Simulation summary

compound, symmetry, system, method, remark, result
intermetallic LaNiCuGa, R3m, "(11-20) surface, 10.5 Å slab", HSE12s, -, mean density of states in a window of roughly ±0.2 eV centred on EF 0.666 states/eV per atom
intermetallic MgHfZrAg, -, "(110) thin film, about 9 Å thick, with lithium in place of the outermost silver", HSE06, -, WF 3.75 eV
Zr2Si2TeSe, P4mm, -, MS2, doubtful: it includes the strain energy of another functional's geometry, E_f -0.95 eV per atom
NiAs-type ScTe, P63/mmc, "Pb substituting for Sc, 1 in 24", r2SCAN, -, energy of substitution 2.81 eV